DFT results

At the rMS-RPBEl level, Rh4Ni5 (I4/mmm) shows a magnetic moment per atom of 0.66 μB/atom.
At the v2-sregTM level, CoNi4Fe3 (I4/mmm) (remark: doubtful) shows a magnetic moment per atom of 1.52 μB/atom.
At the r2SCAN meta-GGA level, Zr4CrC2N3 (I4mm) (remark: not the ground state) shows a magnetic moment per atom of 0.27 μB/atom.
According to rVV10+SOC, uranium nitride bromide (P4/nmm) has a magnetic moment per atom of 0.57 μB/atom.
According to HSE06 hybrid DFT, Co7Ir (P4/mmm) (remark: doubtful: the cell isn't fully relaxed) has a magnetic moment per atom of 1.96 μB/atom.
According to HSE06 hybrid DFT, TiVMo2O6 (R3) (+1% [0001] uniaxial strain) (remark: doubtful) has a magnetic moment per atom of 0.10 μB/atom.
According to mBEEF, RbPrSe2 (R-3m) (P = 1 GPa) has a magnetic moment per atom of 0.50 μB/atom.
At the r2SCAN meta-GGA level, Co2NiGe3 (P4/mmm) shows a magnetic moment per atom of 0.29 μB/atom.
At the rev-vdW-DF2 level, manganese diselenide (R-3m) shows a magnetic moment per atom of 0.89 μB/atom. In the lab, MnSe2 (P-3m1) shows a saturation moment per atom of 1.3 μB (monolayer, film, approximate, MBE-grown on GaSe-seeded GaAs).
According to v2-sregTM, VSn3Se8 (P-3m1) has a magnetic moment per atom of 0.11 μB/atom.
At the HSE06 hybrid DFT level, Sc5MnPd4 (P4/mmm) (AFM, alternating (100) planes) shows a magnetic moment per atom of 0.00 μB/atom.
At the r2SCAN meta-GGA level, MnFe4Pt3Ni4 (Pmmm) shows a magnetic moment per atom of 1.73 μB/atom.
According to DFT (PBEsol), WCo5PtAl (Amm2) has a magnetic moment per atom of 0.38 μB/atom.
At the r2SCAN meta-GGA level, Re13Fe3 (Amm2) shows a magnetic moment per atom of 0.33 μB/atom.
According to AM05, YCo2In (Pmma) has a magnetic moment per atom of 0.63 μB/atom.
At the DFT (PBEsol) level, CoFe5 (Amm2) (remark: doubtful) shows a magnetic moment per atom of 0.07 μB/atom.
At the HSE06 hybrid DFT level, SrRuTeO6 (P312) ((0001) biaxial strain, ε = -0.75%) shows a magnetic moment per atom of 0.22 μB/atom.
According to HSE06 hybrid DFT, NiGe2F6 (C2/m) has a magnetic moment per atom of 0.22 μB/atom.
At the HISS level, SrMnZnAs (P4/nmm) (cell parameters taken from SrMnZnP) (remark: doubtful: a control may not isolate what it is meant to, or may not be quite as described) shows a magnetic moment per atom of 1.17 μB/atom.
According to r2SCAN meta-GGA, Fe6In2SnPb3 (Imm2) (P = 3 GPa) (remark: not the ground state) has a magnetic moment per atom of 1.19 μB/atom.
According to revTPSS, Mg3VO4 (Cmmm) has a magnetic moment per atom of 0.00 μB/atom.
At the DFT (PBEsol) level, MnRh2WO8 (Cmmm) ((100) biaxial strain, ε = -3.6%) shows a magnetic moment per atom of 0.21 μB/atom.
At the DFT-LDA level, VPd5Si (P4/mmm) (cell parameters taken from TiPd5Si) shows a magnetic moment per atom of 0.19 μB/atom.
According to r2SCAN meta-GGA, Mn3ZnC2 (P63/mmc) (spins ferromagnetic) has a magnetic moment per atom of 1.20 μB/atom.
According to r2SCAN meta-GGA, Ti3Fe3CN5 (P3m1) has a magnetic moment per atom of 0.55 μB/atom.
According to PBEsol+SOC, Tl2CrF6 (P-3m1) has a magnetic moment per atom of 0.22 μB/atom.
According to DFT (PBEsol), DyPo (R-3m) ((11-20) biaxial strain, ε = +2.4%) has a magnetic moment per atom of 0.00 μB/atom.
At the DFT-LDA level, Cr2CdC (R3m) shows a magnetic moment per atom of 0.18 μB/atom.
According to DFT (PBEsol), ScBiFe2O6 (R3) (in the ferromagnetic phase) has a magnetic moment per atom of 0.60 μB/atom.
According to DFT-LDA, CrNiF6 (R-3) (-3% biaxial strain in the (0001) plane) has a magnetic moment per atom of 0.00 μB/atom.
According to BEEF-vdW, Fe4PtPd (F-43m) (+2% [001] uniaxial strain) has a magnetic moment per atom of 1.72 μB/atom.
At the r2SCAN meta-GGA level, IrCo3Pt (R3m) shows a magnetic moment per atom of 1.33 μB/atom.